DFT results

- Sr3CaMg [C2/m]: r²SCAN (remark: metallic, and in good metals electrons carry most of the heat) bulk over shear modulus 2.26, longitudinal sound speed 3.18 km/s, transverse sound speed 1.68 km/s, mean sound speed 1.87 km/s, Debye temperature 156 K, minimum lattice thermal conductivity 0.28 W/(m K)